Calculated properties

Within RPBE on rescaled rev-vdW-DF2 geometries, P in place of one Si atom 3.4 Å below the Si/Ti-terminated TiSi(210) surface (axes b < c < a) (remark: the same calculation in rev-vdW-DF2 missed its lab check on pure metals) is found to have a reaction energy of P-for-Si substitution by PH3 gas, with 3/2 H2(g) and solid Si as by-products of -0.36 eV and a segregation energy ΔE_seg referenced to a like site 5.0 Å beneath the surface (negative values favour this site) of -0.07 eV.